(101) face of alpha-cristobalite SiO2 carrying 4.9 hydroxyls per square nanometre as single silanols, surface O atom (bonded to Si, and to Zr of the adsorbate; 0.2 Å below the adsorbate-free surface's top heavy atom) beside the adsorbed product of the step O-Zr(C5H5)(NMe2)2* + O3 → O-Zr(C5H5)(NMe2)(NMeCH2-OOOH)* (earlier: ZrCp(NMe2)3 binds at O-H and loses NMe2 as HNMe2), 0.61 nm⁻² coverage by PBEsol ΔSCF on r²SCAN+rVV10 geometries (remark: its lab check passed, but had no case like this; the product may have lower forms) => binding energy Eb of the oxygen 1s level with respect to the vacuum level of the surface without adsorbates (calibrated to one measured line) 536.68 eV, O 1s chemical shift referenced to the substrate's own O 1s line -1.26 eV